C9H10BF3N3P (P21) / r2SCAN+rVV10 / average Bader charge of C: -0.05 e / average Bader charge of H: 0.09 e / average Bader charge of B: 2.42 e / average Bader charge of P: 1.50 e / average Bader charge of N: -0.59 e / average Bader charge of F: -0.86 e
Y3MnB7 (Cmcm) / r²SCAN / average Bader charge of Y: 1.63 e / average Bader charge of Mn: 0.63 e / average Bader charge of B: -0.79 e
Ti2MnGa2 (P4/mbm) / r²SCAN / average Bader charge of Ti: 1.21 e / average Bader charge of Mn: 0.04 e / average Bader charge of Ga: -1.23 e
Y2Mn2Cu15 (R-3m) / r²SCAN / average Bader charge of Y: 1.75 e / average Bader charge of Mn: 0.51 e / average Bader charge of Cu: -0.30 e
Ca3Ni2Pt7 (R-3m) / r²SCAN / average Bader charge of Ca: 1.44 e / average Bader charge of Ni: 0.19 e / average Bader charge of Pt: -0.67 e
AuCu3-type NpGa3 / r²SCAN / average Bader charge of Np: 1.09 e / average Bader charge of Ga: -0.36 e
Ni9Ga2S2 (I-4m2) / r²SCAN / average Bader charge of Ni: 0.05 e / average Bader charge of Ga: 0.45 e / average Bader charge of S: -0.67 e
SrCa2WO6 (R3) / r²SCAN / average Bader charge of Sr: 1.61 e / average Bader charge of Ca: 1.59 e / average Bader charge of W: 3.14 e / average Bader charge of O: -1.32 e
Cs2Sn2Ge2O7 (P-3m1) / r²SCAN / average Bader charge of Cs: 0.87 e / average Bader charge of Sn: 1.34 e / average Bader charge of Ge: 2.48 e / average Bader charge of O: -1.34 e
SrSnBr4 (P2/m) / r2SCAN+rVV10 / average Bader charge of Sr: 1.58 e / average Bader charge of Sn: 1.19 e / average Bader charge of Br: -0.69 e
Fr2Li2P2Se6 (C2/m) / r2SCAN+rVV10 / average Bader charge of Fr: 0.81 e / average Bader charge of Li: 0.88 e / average Bader charge of P: 0.41 e / average Bader charge of Se: -0.70 e
Li4Cr3Sn2V3O16 (P1) / r2SCAN+U / average Bader charge of Li: 0.89 e / average Bader charge of Cr: 1.86 e / average Bader charge of Sn: 2.56 e / average Bader charge of V: 2.12 e / average Bader charge of O: -1.29 e